Simulation summary

Calculations on the (0001) surface of hexagonal Ge2Sb2Te5 [P-3m1] with r2SCAN+rVV10 yield a surface energy per unit area of 0.16 J/m2.